La2SnI2 (R-3m) by r2SCAN+rVV10 → density 5.38 g/cm³, energy above competing phases -14 meV/atom, cohesive energy 4.39 eV/atom
ZnAl4TcS8 (R-3m) by r2SCAN+rVV10 → volume 17.8 Å³ per atom
LuThPt2 (Fm-3m) by r2SCAN meta-GGA → volume 22.1 Å³ per atom
P4TeS4 (P21) by r2SCAN+D4 → net moment 0.00 μB per atom
GdRhPd5Bi (P4/mmm) by r2SCAN meta-GGA → shear modulus 50 GPa, Young's modulus 134 GPa
sodium tetrachloroferrate(III) (NaFeCl4) (P212121) by r2SCAN+U → calculated band gap 2.80 eV
Ag3Sb (Pm-3m) by r2SCAN meta-GGA → density 9.59 g/cm³, states at Fermi level 0.281 per eV per atom [experiment: Ag3Sb (dyscrasite, Pmm2): density 9.74 g/cm³]
Cs3SnF5 (Cmc21) by r2SCAN+rVV10 → density 4.73 g/cm³, cohesive energy 3.96 eV/atom
Hf2Ni9Be8 (R-3m) by r2SCAN meta-GGA → volume 10.5 Å³ per atom
CsRbFe2Te4 (Cm) by r2SCAN linear response, Monte Carlo → Néel temperature by linear response 229 K
Na2Li2Cr3F12 (P42/n) by r2SCAN+U → density 3.45 g/cm³, energy above competing phases 44 meV/atom
K2Os2O9 (R-3) by r2SCAN meta-GGA → volume 17.0 Å³ per atom